Simulation summary

At the HSE level, Co3PdPt2 (Amm2) (spins alternating (010) planes) shows a calculated energy band gap of 0.00 eV.
At the BEEF-vdW level, rhombohedral neptunyl(VI) fluoride (NpO$_{2}$F$_{2}$) (R$\bar{3}$m, #166) shows a largest local magnetic moment (spin contribution) of 1.107 μ_B.